DFT results

HgZn3Se2Te2 (Pmm2), neutral Zn-on-Hg antisite, 32-atom cell, from the pure elements / LDA (remark: doubtful: it includes the strain energy of another functional's geometry) / defect formation energy: -0.50 eV
ZrTa2C3 (P-3m1), neutral Zr vacancy, 24-atom cell, from the pure elements / r2SCAN / defect formation energy: 5.93 eV
PbBi2ZrO6 (R3), neutral Bi vacancy (site 2 of 2), 30-atom cell, from the pure elements / LDA / defect formation energy: 3.34 eV
Ba2LaCu2TaO8 (P4/mmm), Vac_Cu^× defect, 28-atom cell, chemical potentials of the pure elements / MACE-MPA-0 (machine-learned potential) / defect formation energy: 0.98 eV